Calculated properties

Formula, Space group, Case, Functional, WF [eV]
EuAl2Ge2, P-3m1, "(11-20) surface, 6.3 Å film", DFT-HSE06, 3.95